DFT results

According to PET-OMat-S (machine-learned potential), hexagonal AlHfNiPd (#187) (remark: without LO-TO splitting) has a highest Γ-point phonon frequency of 329 cm-1.
According to EAM (force field), trigonal Co3Ni2Pt (#156) (remark: without LO-TO splitting) has a highest Γ-point phonon frequency of 306 cm-1.
At the PET-MAD-S 1.6 (machine-learned potential) level, monoclinic AsNSr2Zn (#11) (remark: without LO-TO splitting) shows a highest Γ-point phonon frequency of 605 cm-1.
At the DFT-PBEsol level, hexagonal Al3Cu3Ni2 (#189) (remark: without LO-TO splitting) shows a highest Γ-point phonon frequency of 378 cm-1.
According to DFT-PBEsol, tetragonal Ru5ScV4 (#123) (remark: without LO-TO splitting) has a highest Γ-point phonon frequency of 308 cm-1.
According to SevenNet-l3i5 (machine-learned potential), trigonal CN3Nb2V2 (#156) (remark: without LO-TO splitting) has a highest Γ-point phonon frequency of 853 cm-1.
According to DFT-PBEsol, tetragonal Bi2Mg4N (#139) (remark: without LO-TO splitting) has a highest Γ-point phonon frequency of 473 cm-1.
According to rVV10, monoclinic STeTi (#10) (remark: without LO-TO splitting) has a highest Γ-point phonon frequency of 336 cm-1.
At the DFT-PBEsol level, Zr4NbPd3 (P4/mmm) (remark: without LO-TO splitting) shows a highest Γ-point phonon frequency of 217 cm-1.
At the MACE-MPA-0+D3(BJ) (machine-learned potential) level, Pt3Sn2SeS9 (Cm) (remark: without LO-TO splitting) shows a highest Γ-point phonon frequency of 339 cm-1.
At the rVV10 level, orthorhombic Pd2S3 (#59) (remark: without LO-TO splitting) shows a highest Γ-point phonon frequency of 421 cm-1.
At the DFT-PBEsol level, trigonal AgCdNaSe2 (#156) (remark: without LO-TO splitting) shows a highest Γ-point phonon frequency of 171 cm-1.
According to PET-OMAD-S (machine-learned potential), Au7Ag5 (C2/m) (remark: without LO-TO splitting) has a highest Γ-point phonon frequency of 162 cm-1.
According to DFT-PBEsol, Ti2WAl (P4/mmm) (remark: without LO-TO splitting) has a highest Γ-point phonon frequency of 315 cm-1.
According to DFT-PBEsol, monoclinic BaCaFeN2 (#12) (remark: not the ground state; without LO-TO splitting) has a highest Γ-point phonon frequency of 678 cm-1.
According to DFT-PBEsol, hexagonal Al3NiTa2 (#194) (remark: without LO-TO splitting) has a highest Γ-point phonon frequency of 552 cm-1.
At the DFT-PBEsol level, tetragonal ordered Zr0.5Ti0.5Pd (#123) (remark: without LO-TO splitting) shows a highest Γ-point phonon frequency of 246 cm-1.
At the DFT-PBEsol level, rhombohedral La2ScY (#160) (remark: without LO-TO splitting) shows a highest Γ-point phonon frequency of 144 cm-1.
According to DFT-PBEsol, Cd5S3Te2 (R3m) (remark: without LO-TO splitting) has a highest Γ-point phonon frequency of 285 cm-1.
At the DFT-PBEsol level, cubic NiSiSr (#198) (remark: without LO-TO splitting) shows a highest Γ-point phonon frequency of 370 cm-1.
At the PET-OMat-S+D3(BJ) (machine-learned potential) level, monoclinic Hf2Pt3S7Se3 (#8) (remark: without LO-TO splitting) shows a highest Γ-point phonon frequency of 352 cm-1.
At the DFT-PBEsol level, hexagonal B4ScV (#191) (remark: without LO-TO splitting) shows a highest Γ-point phonon frequency of 864 cm-1.
According to PET-OMAD-S (machine-learned potential), Pd2Au5Ag2 (C2/m) (remark: without LO-TO splitting) has a highest Γ-point phonon frequency of 171 cm-1.
According to MACE-MPA-0 (machine-learned potential), monoclinic S2Zr5 (#15) (remark: doubtful: it relaxed to a cell whose proportions differ from the given one's by over 8%; without LO-TO splitting) has a highest Γ-point phonon frequency of 287 cm-1.